When RbBaHgSb [F-43m, no. 216] is calculated with PET-MAD-S 1.6+D3(BJ) (machine-learned potential), the mean atomic volume is 37.1 A^3/atom.
We ran LDA on Sr2FeO3 [Immm, no. 71] and found that its ΔHf is -2.75 eV atom⁻¹.
We ran HSE on Ag4Cu4Bi3Sb [P-43m] and found that its bulk modulus B0 is 73 GPa.
We ran GGA-PBEsol on KBa2BiO5 [Immm, no. 71] (-1% biaxial strain in the (010) plane) and found that its E(ε) − E(0) is 2.007 meV atom⁻¹ and its average in-plane stress (tensile positive) is -1.750 GPa.
When MgCu3B [Pm-3m, no. 221] is calculated with r²SCAN, the mean atomic volume is 12.5 A^3/atom.
When Mg4CuGa [I422, no. 97] is calculated with PET-MAD-S 1.6 (machine-learned potential), the bulk modulus B0 is 53 GPa.
When Co2CuAl [I4/mmm] is calculated with HSE (remark: doubtful: the cell isn't fully relaxed), the DOS near EF (about ±0.2 eV) is 0.319 states/eV per atom, the spin polarization near EF is -23.47 %, the elastic stiffness constant C11 is -236.0 GPa, the elastic stiffness constant C12 is 485.7 GPa, the elastic stiffness constant C13 is 189.8 GPa and the elastic stiffness constant C33 is -170.6 GPa.
When IrAl2 [P-62m, no. 189] is calculated with GGA-PBEsol, the ΔHf is -0.75 eV atom⁻¹.
When HfNb3C4 [Pm-3m] is calculated with r²SCAN, the density is 9.106 g/cc, the average distance from each atom to its closest neighbor is 2.258 Å, the lattice constant a is 4.517 Å and the average distance from the Hf site to its 6 nearest neighbors is 2.258 Å.
When Co3Ni [Pm-3m, no. 221] (at 6 GPa) is calculated with HISS, the mean atomic volume is 10.9 A^3/atom.
We ran BEEF-vdW on VPbO2 [R-3m, no. 166] (-1% uniaxial strain along [11-20]) and found that its net magnetic moment μ is 0.45 Bohr magnetons per atom.
We ran GGA-PBEsol on GdRhH6 [R-3m, no. 166] and found that its lowest Γ-point phonon frequency excluding acoustic modes (imaginary reported as negative) is 71.84 cm⁻¹.
We ran GGA-PBEsol on In3GaP3Bi [Pmm2, no. 25] and found that its bulk modulus B0 is 58 GPa.
When cinnabar (HgS) [P3221] (+1.6% biaxial strain in the (11-20) plane) is calculated with rVV10, the lowest Γ-point phonon frequency excluding acoustic modes (imaginary reported as negative) is 34.12 cm⁻¹.
When CdZnSnSe4 [I-4, no. 82] is calculated with MACE-MPA-0 (machine-learned potential), the ΔHf is -0.53 eV atom⁻¹.
We ran r2SCAN+D3(BJ) on HgSe [Pnma, no. 62] (-1.5% biaxial strain in the (100) plane) and found that its longest Se–X distance (X = first-shell neighbor) is 2.627 Å and its (100) out-of-plane strain is 1.669 %.